rhombohedral Sr2AuN (R3m), (11-20) facet, 7.6 Å thick
functional: PBEsol
EA: 1.86 eV

monoclinic CuBSSe (Cc), (010) facet, 10.8 Å thick
functional: HSE06
EA: 3.64 eV

Cd2ZnS2Te (Imm2), (010) surface, 4.2 Å film
functional: PBEsol
EA: 3.60 eV

trigonal CsK2At3 (P-3m1), (10-10) facet, 13.5 Å thick
functional: PBEsol
EA: 2.27 eV

rhombohedral Rb4SSe (R-3m), (11-20) facet, 11.0 Å thick
functional: r²SCAN
EA: 1.34 eV

tetragonal CsReO4 (I41/amd), (001) facet, 14.7 Å thick
functional: HSE06@PBE
EA: 2.67 eV

monoclinic SrTeO4 (P2/c), (010) facet, 12.1 Å thick
functional: HSE06
EA: 2.70 eV

rhombohedral RbLi2YCl6 (R-3), (11-20) facet, 13.0 Å thick
functional: r²SCAN
EA: 2.42 eV

tetragonal YZnSbO (P4/nmm), (100) facet, 4.0 Å thick
functional: BEEF-vdW
EA: 3.25 eV

trigonal SnB2O3F2 (P31m), isolated sheet, 2-layer stack
functional: HSE06
remark: doubtful
EA: 11.31 eV

tetragonal RbLi2F3 (I4/mmm), (100) facet, 3.9 Å thick
functional: PBEsol
EA: 1.07 eV

monoclinic PtTeSe4 (C2/m), isolated sheet, 2-layer stack
functional: rVV10
EA: 5.01 eV

alpha-cristobalite GeO2, (001) facet, 5.4 Å thick
functional: r²SCAN
EA: 5.65 eV

orthorhombic SrSnS2 (Pmn21), (110) facet, 11.7 Å thick
functional: WC
EA: 2.34 eV

BaMgS2 (Pnma), (100) surface, 14.3 Å film
functional: HSE06
EA: 3.52 eV

Ge2SeTe (R3m), (11-20) surface, 4.1 Å film
functional: HSE06
EA: 3.87 eV

TaTi2O6 (P-31m), (11-20) surface, 9.9 Å film
functional: r²SCAN
EA: 4.25 eV

CdClI, Br substituting for Cl in a sheet, 1 in 12
functional: r²SCAN
EA: 3.37 eV

chalcopyrite CuGaSe2 (I-42d), (110) surface, 4.0 Å film
functional: LDA+U
EA: 4.06 eV
lab value: CuGaSe2 (I-42d): electron affinity 4 eV

monoclinic La3NPSb (P21/m), (010) facet, 12.9 Å thick
functional: AM05
EA: 2.09 eV

rhombohedral VTe2H (R3m), isolated sheet, 2-layer stack
functional: r²SCAN+D3(BJ)
EA: 4.11 eV

GaNbO4 (P2/c), (001) surface, 12.4 Å film
functional: PBEsol
EA: 4.23 eV

orthorhombic Ag2GeSSe2 (Cmc21), (100) facet, 6.1 Å thick
functional: HSE06
EA: 3.92 eV

orthorhombic ScCuSnS3 (Cmc21), (110) facet, 3.6 Å thick
functional: HSE12
EA: 2.82 eV